formula, symmetry, case, theory, formation energy with Fermi level in mid gap [eV]
Ir₂GaBiS₆, "P2₁/m, monoclinic", "tin substitutional on bismuth, growth conditions giving the lowest defect formation energy", r2SCAN with HSE06 band edges, 0.08